1. Ba4PdRh7Cd4 [Cm]: DFT-HSE06 (remark: doubtful: it includes the strain energy of another functional's geometry) energy relative to the composition-weighted average of BaPd2Cd and BaRh2Cd in their Pmmn forms 2.812 meV atom⁻¹